Crystal & Symmetry & System & Method & Remark & Result & experimental value \\
\hline
LaMo5O8 & P21/c & - & HSE06 & the magnetic order is undecided & total magnetic moment per atom 0.0 μB/atom & - \\
TaBe3(01-12) surface & R-3m & - & r2SCAN & - & surface energy per unit area 2.9 J/m² & - \\
Ag & Fm-3m & (111) surface & r2SCAN & - & surface energy per unit area 0.9 J/m² & Ag (Fm-3m): mean surface energy 1.14 J/m² (crystal-vapour) \\
Cu2GeTeS2 & Cc & - & r2SCAN & - & E_f -0.3 eV per atom & - \\
Ba5Bi5O13 & C2 & interstitial H & r2SCAN, against HSE06's band edges & - & formation energy of H_i⁺ at the VBM -0.79 eV & - \\
NiCoV4O12 & C2 & - & r2SCAN+U & - & E_f -2.1 eV per atom & - \\
orthorhombic Mn3V2O8(110) surface & - & - & r2SCAN+U+rVV10 & - & surface energy per unit area 1.0 J/m² & - \\
ordered Sn0.75Ge0.25Te & Pm-3m & - & r2SCAN+rVV10 & - & D_calc 6.42 g/cm^3; energy above the convex hull of competing phases 35 meV per atom; cohesion energy 3.25 eV per atom; electronic density of states at the Fermi level N(E_F) 0.02 per eV per atom & - \\
Ta3W(011) surface & Immm & - & r2SCAN & - & surface energy per unit area 3.0 J/m² & - \\
keatite (SiO2) & P43212 & - & G0W0 from r2SCAN & - & bandgap calculated with G0W0 9.54 eV & SiO2 (phase not stated): band gap 9.0 eV (indirect) \\
Zr5GaSn3 & P63/mcm & - & PBEsol & - & bulk elastic modulus 119 GPa & - \\
Fe8Co & I4/mmm & - & r2SCAN+rVV10 & - & D_calc 8.09 g/cm^3; energy above the convex hull of competing phases 2 meV per atom; cohesion energy 4.99 eV per atom; electronic density of states at the Fermi level N(E_F) 0.69 per eV per atom & - \\
CuGaOSe & P21/c & - & r2SCAN & - & r2SCAN electronic dielectric constant 6.62 & - \\
Y5Au2Si2 & Cmce & - & r2SCAN & - & rigidity modulus 20 GPa; modulus of elasticity in tension 55 GPa & - \\
Zr6NiGa2 & P-62m & - & r2SCAN & - & rigidity modulus 56 GPa; modulus of elasticity in tension 143 GPa & - \\
LaRhGe & Pnma & - & r2SCAN & - & atomic volume 20 Å^3/atom & - \\
Bi3AuSe2 & P-3m1 & neutral point defect v_{Se} & r2SCAN & - & total magnetic moment difference (cell with one vacancy minus perfect cell) 0.00 μ_B & - \\
alpha-MoO3 & Pnma & - & r2SCAN+D4 & without LO-TO splitting & maximum zone-center phonon frequency (no LO-TO splitting) 1061 cm⁻¹ & highest zone-centre phonon 1004 cm⁻¹ (298 K, b_u Mo-O stretch, infrared) \\
Ag2Al2SeS3 & C2 & - & r2SCAN+rVV10, without spin-orbit coupling, at 300 K & - & m*_DOS,e 0.23 m_0; valence-band DOS effective mass 4.54 m_0 & - \\
Sc2Mg & Cmcm & - & r2SCAN & - & atomic volume 24 Å^3/atom & - \\
SrSnO2 & Pmmn & scheme: MBD-FI, parts: layers & HSE06 without dispersion (on r2SCAN+rVV10's structures) & - & HSE06 exfoliation energy without dispersion correction 5.8 meV Å⁻² & - \\
Sr2Au3As & Imm2 & - & r2SCAN & - & E_f -0.9 eV per atom & - \\
K3BiO4(01-1) surface & P-1 & - & HSE06, as a correction to r2SCAN+rVV10 & about 0.6 eV more on a face of like energy & IP (HSE06) 4.88 eV; E_vac − E_C (HSE06) 1.94 eV & - \\
Sc5Sb4Se & Immm & - & r2SCAN+rVV10 & - & rigidity modulus 46 GPa; modulus of elasticity in tension 114 GPa & - \\
Ca7MgTa32O88 & P312 & - & r2SCAN & - & atomic volume 13 Å^3/atom & - \\
Tm4MgRu3 & Im-3m & - & r2SCAN & - & atomic volume 20 Å^3/atom & - \\
CuAlTeS(110) surface & I212121 & - & HSE06, as a correction to r2SCAN+rVV10 & - & IP (HSE06) 5.77 eV; E_vac − E_C (HSE06) 4.00 eV & - \\
Hf3GeO8 & I-42m & - & r2SCAN & - & elongation of the crystal's equilibrium form 1; Wulff shape flatness 1.12; area fraction of the dominant facet family in the Wulff shape 40 %; average surface energy γ_avg of the Wulff particle 1.58 J/m²; formation energy at a particle size of 5 nm -3.189 eV per atom; particle sphericity from the Wulff construction 0.95 & - \\
Cu2MgGeSe4 & Pmn21 & - & r2SCAN & - & total magnetic moment per atom 0.0 μB/atom & - \\
PrAu9Zn3 & C2/m & - & r2SCAN & - & D_calc 14.94 g/cm^3; energy above the convex hull of competing phases 3 meV per atom; electronic density of states at the Fermi level N(E_F) 0.33 per eV per atom & - \\
InPS4 & I-4 & - & r2SCAN+rVV10, without spin-orbit coupling, averaged at 300 K, over all directions & - & mean hole effective mass m_h* 0.98 m_0 & - \\
Ta5Mo4Mn & P4/mmm & - & r2SCAN & - & surface energy of the most stable facet and termination 2.89 J/m²; work function Φ for the most stable facet and termination 4.71 eV & - \\